- rhenium-doped 2H-MoS₂ (P63/mmc) at a doping concentration of 2.3×10²¹ cm⁻³ (12.5% of Mo sites), non-SOC calculation, bulk layered phase, ordered array of charge-neutral dopants, undoped lattice constants from r2SCAN+rVV10: TASK on r2SCAN+rVV10 geometries (remark: not checked against measurements) energy of the conduction valley at K relative to the valley between Γ and K (undoped host) -0.072 eV, change on doping in the energy of the conduction valley at K relative to the valley between Γ and K -0.039 eV